First-principles data

[PBE0-D3(BJ)] gas-phase reaction YCp2Cl → YCp2 + Cl (remark: not checked against measurements): bond dissociation enthalpy at 298 K = 530.0 kJ/mol, reaction entropy at 298 K and 1 bar = 125 J/(mol K)
[HSE06] wurtzite zinc oxide in P63mc, #186, interstitial H atom neighboring Cu at the Zn position, charge +1, spin 1/2, about Cs symmetry, nucleus: O with 4 Zn at 1.97 to 1.98 Å, 5.14 Å from the atom with the most spin: isotropic ¹⁷O hyperfine coupling a = -1.51 MHz, axial ¹⁷O hyperfine coupling b (A∥ = a + 2b) = -0.80 MHz, quadrupole coupling eQVzz/h of ¹⁷O = -0.53 MHz, field-gradient asymmetry η = 0.16, net spin on the atom (in its Voronoi cell) = 0.004 electrons, net p spin on the atom (in its PAW sphere) = 0.004 electrons
[B2GP-PLYP-D3(BJ)//ωB97X-D3(BJ)] gas-phase dissociative electron attachment e⁻ + AlMe(SiMe3) → Al(SiMe3) + CH3⁻ (remark: not checked against measurements): thermochemical threshold energy at 0 K = 2.23 eV
[RPBE//rev-vdW-DF2] surface reaction hfac(ads) + H2O(ads) → Hhfac(ads) + OH(ads) on Cu(111), Hhfac: hexafluoroacetylacetone (enol), hfac: hexafluoroacetylacetonate (remark: a lower minimum lies just before the saddle): activation barrier from the separately adsorbed reactants = 1.06 eV
[vdW-DF2] acetylacetone (enol) adsorbed on bare TiN(111), ending in Ti, coverage 1.08 per nm², reacted: split into C5H7O2 (on Ti) and H (on Ti), 1 O-H bond opened (remark: the same calculation in r2SCAN+rVV10 missed its lab check; other products may be lower): reactive adsorption energy from the gas (negative if exothermic) = -6.33 eV
[a collision-limit estimate on CCSD(T)//PBE0-D3(BJ) with Lindemann falloff] gas-phase reaction SiBr2Cl2 → SiBrCl2 + Br (remark: not checked against measurements): log10 of an upper bound on the rate constant in s⁻¹ (300 °C, in 100 Pa of N2) = -18.0
[r2SCAN] InGaZnO4 in the amorphous state, H atom (of a hydroxyl; nearest O at 0.977 and 1.94 Å; its O has Zn at 2.03 Å (which has 4 O), In at 2.19 Å (5 O), Zn at 2.42 Å (5 O)) at interstitial H (charge +1; as a hydroxyl; nearest metals Ga at 2.3 Å, Zn at 2.5 Å, Zn at 2.5 Å, In at 2.6 Å and Zn at 2.7 Å) (remark: such values missed their lab check, which had only other elements; a learned potential made the glass): quadrupole coupling C_Q of ²H = 0.254 MHz, field-gradient asymmetry η = 0.06
[a collision-limit estimate on ωB97M(2)//PBE0-D3(BJ) with Lindemann falloff] the gas-phase reaction Al(hfac)(CH3)2 → Al(CH3)2 + hfac, hfac: hexafluoroacetylacetonate (remark: not checked against measurements): log10 of an upper bound on the rate constant in s⁻¹ (300 °C, in 100 Pa of N2) = -32.2
[harmonic transition-state theory on r2SCAN+rVV10//rev-vdW-DF2] splitting of cyclo[CH(SiI)CHCHCHCH]* into cyclopentadienyl* and SiI* on CsCl-type RuSi(110) with mixed Ru/Si termination (remark: the same calculation in rev-vdW-DF2 missed its lab check on barriers): log10 of the forward rate constant in s⁻¹ (200 °C) = 5.0, log10 of the forward rate constant in s⁻¹ (300 °C) = 6.4, log10 of the forward rate constant in s⁻¹ (400 °C) = 7.4, log10 of the backward rate constant in s⁻¹ (300 °C, per site at unit coverages) = 10.3
[HSE06] polar orthorhombic (Pca21) ZrO2 with Te on 12.5% of the cation sites, stress-free, one quasi-random Zr28Te4O64 cell (remark: not checked against measurements): mean optical permittivity = 4.89
[HSE06] monoclinic HfO2 in P21/c, interstitial Co, in its lowest form at each charge (remark: the supercell may bias an open shell's anisotropy; not checked against measurements): slope of the formation energy with tensile biaxial strain in the (001) plane (charge +1, Fermi level at the valence band top) = -88 meV/%, slope of the formation energy with tensile strain under uniaxial stress along [100] (charge +1, Fermi level at the valence band top) = -26 meV/%
[PBEsol at r2SCAN's lattice] wurtzite gallium nitride, interstitial H atom neighboring an interstitial H atom, charge 0, C3v symmetry, local vibrational mode: the 2nd highest of 3, mainly a rattling of the whole H2 molecule, 2-fold degenerate: harmonic wavenumber = 1160 cm-1
[r2SCAN] (321) twin grain boundary of β-Sn (remark: not checked against measurements; r2SCAN puts another bulk phase lower; the work of separation may be too high; the cut leaves faces that lie above the crystal's plain ones; the boundary is a wide layer): work of separation = 0.86 J/m²
[LAK on r2SCAN geometries] amorphous In-Zn oxide (In:Zn = 1:3), O atom (neighbours Zn at 2.00 Å (which has 5 O), Zn at 2.03 Å (4 O), Zn at 2.03 Å (5 O), In at 2.11 Å (5 O); 2.57 Å from the defect) at interstitial H (charge 0; as H on metal; nearest metals Zn at 1.7 Å, Zn at 2.1 Å, Zn at 2.5 Å, Zn at 2.8 Å and Zn at 3.1 Å) (remark: a learned potential made the glass; the structure isn't a minimum in HSE06; this form is never the stable one in HSE06): net s spin on the atom (in its PAW sphere) = 0.004 electrons, net p spin on the atom (in its PAW sphere) = 0.095 electrons
[RPBE at r2SCAN's lattice] diamond cubic silicon, interstitial H atom neighboring a substitutional Zn atom, charge 0, C1 but nearly Cs symmetry, local vibrational mode: the highest of 2, mainly a stretch of Si-H (remark: rough, as the stretch pulls hard on its neighbours): harmonic wavenumber (64-site cell, one k-point) = 2081 cm-1
[harmonic transition-state theory on RPBE//rev-vdW-DF2] bond scission in adsorbed SiH2Cl yielding SiHCl* + H* on the Ni/Si termination of NiSi(010) (Miller indices for b < a < c) (remark: the barrier may be too low, as DFT didn't follow the whole path): log10 of the forward rate constant in s⁻¹ (200 °C) = 10.4, log10 of the forward rate constant in s⁻¹ (300 °C) = 10.9, log10 of the forward rate constant in s⁻¹ (400 °C) = 11.3, log10 of the backward rate constant in s⁻¹ (300 °C, per site at unit coverages) = 5.1
[RPBE//rev-vdW-DF2] 3C-silicon carbide in F-43m, #216 (remark: not checked against measurements): harmonic enthalpy of formation at 298 K = -0.188 eV/atom
[PBE0-D3(BJ)//ωB97X-D3(BJ)] gas-phase dissociative ionization e⁻ + Te(OMe)2 → Te(OMe)⁺ + OCH3 + 2 e⁻ (remark: not checked against measurements): thermochemical threshold energy at 0 K = 10.49 eV
[PBEsol ΔSCF on r2SCAN geometries] α-quartz silica, O vacancy neighboring Al at the Si position, charge -1, atom: Si with 3 O at 1.66 to 1.67 Å and 1 Al at 2.51 Å, 1.4 Å from the defect (remark: such values missed their lab check; the frozen core may make Si's shifts 10 to 20% too large): core-level Si 2p binding-energy shift (relative to the perfect crystal) = -2.11 eV
[scalar-relativistic PBE0] iron–strontium neutral-atom pair in isolation, most stable electronic state found, E = 0 for the dissociated atoms (remark: not checked against measurements): interaction energy (1.2 Å apart) = 40.08 eV, interaction energy (1.3 Å apart) = 25.09 eV, interaction energy (1.4 Å apart) = 15.84 eV, interaction energy (1.5 Å apart) = 9.966 eV, interaction energy (1.6 Å apart) = 6.253 eV, interaction energy (1.8 Å apart) = 2.792 eV
[HSE06] monoclinic ZrO2 in P21/c, Si on Zr's site, net spin 0 μB at charge 0 and 1 μB at charge -1, in a metastable form at charge 0 (remark: such energies were too low in their lab check): vertical photoionization energy (electron release from charge -1) = 2.78 eV
[RPBE] CoSi in P213, off-center N on Co's site (remark: not checked against measurements): formation energy relative to that of N's most stable site (extreme Co-rich limit, where a native defect costs no energy) = 1.63 eV, formation energy relative to that of N's most stable site (extreme Si-rich limit, where a native defect costs no energy) = 0.00 eV, formation energy relative to that of N's most stable site (chemical potentials midway between their two extremes) = 0.10 eV
[PBEsol] rutile TiO2 with 1 In for Ti and 1 interstitial Li in 8 formula units, lowest arrangement found, stress-free, space group P1, the ideal rutile cell's axes a ≤ b, single domain at 0 K and fixed strain (remark: the same calculation in r2SCAN+rVV10 missed its lab check; functionals disagree on how polar it is; the cell is polar, so this may be a frozen ferroelectric's response; undoped rutile TiO2 comes out much too soft): mean static permittivity = 80.3, static permittivity along a = 67.4, static permittivity along b = 83.3, static permittivity along c = 90.2
[rev-vdW-DF2] Si-terminated Mo3Si(110) with one Mo atom 1.5 Å below the surface replaced by Sb, off-site relaxation of Sb: height of Sb above the clean surface's top atoms = 0.62 Å, displacement of Sb from the lattice site = 2.15 Å, distance from Sb to the nearest Si = 2.55 Å, distance from Sb to the nearest Mo = 3.04 Å, Bader charge of Sb = -0.25 e, largest displacement of a host atom = 0.29 Å
[rev-vdW-DF2] CH3(ads) on W(110): shortest bond from adsorbate C to surface W = 2.28 Å, longest C-H bond length within the adsorbate = 1.13 Å
[B2GP-PLYP-D3(BJ)//ωB97X-D3(BJ)] the gas-phase ion-pair formation e⁻ + SbMe2(iPr) → SbMe(iPr)⁺ + CH3⁻ + e⁻ (remark: not checked against measurements): thermochemical threshold energy at 0 K = 9.75 eV
[r2SCAN+rVV10] scandium-doped wurtzite AlN (29.2% of cation sites), fully relaxed, single Al34Sc14N48 SQS: density = 3.377 g/cm³, effective polar phonon frequency (perpendicular to c) = 621 cm-1, effective polar phonon frequency (along c) = 509 cm-1
[r2SCAN+rVV10] β-Si3N4(0001) with 6.0 OH and 6.0 NH per nm², (1-ethyl-1,4-cyclohexadiene)(ethylbenzene)ruthenium adsorbed, 1.50 nm² cell (remark: the slab has a lower form): shortest distance from the molecule's Ru to the surface's H = 2.47 Å, elongation of the molecule's most stretched Ru-C bond on adsorption = 4 %, net Bader charge of the adsorbed molecule = 0.08 e
[ωB97M-V//ωB97X-D3(BJ)] product complex of the gas-phase reaction Ru(C2H5)Cp(CO)2 + Si(O)(OSiH3)3 → Ru(C2H4)Cp(CO)2 + Si(OH)(OSiH3)3, doublet; second reactant: a molecular model of a non-bridging oxygen, which is an Si-O radical; surface modeled: silica (remark: not checked against measurements): enthalpy at 298 K relative to the separated reactants = -155.2 kJ/mol
[PBEsol on HSE06 geometries] alpha-Al2O3 in R-3c, Si on Al's site next to a vacancy of Al, charge 0, spin 1, about C1 symmetry, nucleus: Al with 6 O at 1.84 to 1.99 Å, 1.87 Å from the atom with the most spin, mean of 2 alike: quadrupole coupling eQVzz/h of ²⁷Al = -1.64 MHz, net spin on the atom (in its Voronoi cell) = -0.003 electrons
[r2SCAN] amorphous In-Zn-O with In:Zn = 2:1, O atom (bonded to 3 In and 2 Zn at 2.11 to 2.32 Å), quenched, defect-free, sample ID 1 (remark: such values missed their lab check; a learned potential made the glass; the sign means little, as η is near 1): quadrupole coupling C_Q of ¹⁷O = 1.96 MHz, field-gradient asymmetry η = 0.90
[PBE0-D3(BJ)//ωB97X-D3(BJ)] the gas-phase ion-pair formation e⁻ + SiHFCl2 → SiFCl2⁺ + H⁻ + e⁻ (remark: not checked against measurements): thermochemical threshold energy at 0 K = 11.47 eV